Formula	Case	Theory	Remark	Result
Mn substituting for Mo at the coincidence interface of tetragonal MoSi2(110) with β-Si3N4(0001)	most stable site, one solute atom per 0.53 nm², matched at 3:1 surface cells, rotated by 29.9°, Si3N4 strained by 3.1% and 2.8%	r2SCAN	an idealized interface, with no sites tried inside the Si3N4	r_min(Mn–Si) measured from the solute 2.30 Å; r_min(Mn–Mo) measured from the solute 3.03 Å; atoms-in-molecules (AIM) charge of the Mn solute atom -0.15 e; Hirshfeld-projected local moment on the Mn impurity atom 0.00 Bohr magnetons; atomic volume of the Mn solute (Voronoi) 12.0 Å^3
carbon substituted for silicon at the coherent interface between C54-phase TiSi₂(001) and oxygen-terminated alpha-quartz SiO₂(0001)	1 solute per 0.59 nm², 1:1 surface-cell coincidence, twist 0.1°, SiO₂ strain -2.9% and -3.4%, axes set so that a < b < c	RPBE	not checked against measurements; an idealized interface, with no sites tried inside the SiO2; the solute relaxes over 1 Å off that site	segregation energy from its most stable form, off the lattice sites beside an empty Si site, in bulk TiSi2 (negative if bound) (most stable site) -3.02 eV
cubic GaP	Hf-for-Ga substitution (HfGa), charge -1, spin 1, about C3v symmetry, nucleus: Ga with 4 P at 2.35 to 2.36 Å, 7.73 Å from the atom with the most spin, mean of 6 alike	r2SCAN on HSE06 geometries	rough, as it's sensitive to the k-mesh; the isotropic part lacks core polarization; in a test radical the isotropic part was over 25% off the all-electron value	isotropic hyperfine parameter a(⁶⁹Ga) 10.7 MHz; ⁶⁹Ga anisotropic hyperfine parameter b (A∥ = a + 2b) 0.41 MHz
GaAs (110) surface, bare before adsorption, with 4.4 × 10¹⁴ Cl atoms/cm² adsorbed	reaction 1/2 Cl2(g) → Cl(surface), periodic surface cell, 1.35 nm² in area	r2SCAN+rVV10	this method missed its lab check on metals; a rebuilt layer, which a real surface needn't reach	mean ΔE_rxn from 3.0 nm⁻² up to this coverage -1.72 eV